First-principles data

Calculations on the (101) facet of orthorhombic TiZn2ON2 (space group Cmc21) with r2SCAN yield a γ_surf of 1.57 J m⁻².

With r2SCAN, we obtain for the (010) facet of orthorhombic Rh4NiCa2B4 (space group Fmmm) (no spin) a γ_surf of 1.65 J m⁻².

Calculations on the (10-1) facet of monoclinic CaBr4 (space group C2/m) with r2SCAN yield a γ_surf of 0.11 J m⁻².

With r2SCAN, we obtain for the (10-11) facet of hexagonal Hf3InN2 (space group P63/mmc) a γ_surf of 1.75 J m⁻².